Computed values

Calculations on Li2PbHfF8 (I-4) (gap: HSE06, wavelength: 589, thickness: 500) with r2SCAN with spin-orbit coupling, by independent particles and with the shift to HSE06's gap yield a polarization-dependent absorption edge shift including spin-orbit effects of 0.00 eV, an α at 589 nm with spin–orbit interaction of 0 per μm, an upper limit of solar power conversion efficiency (PCE) for a 500 nm film with SOC included of 0.0 %, a high-frequency dielectric constant in the independent-particle approximation with spin-orbit coupling of 2.61 and a SOC-corrected Abbe value of 51.6.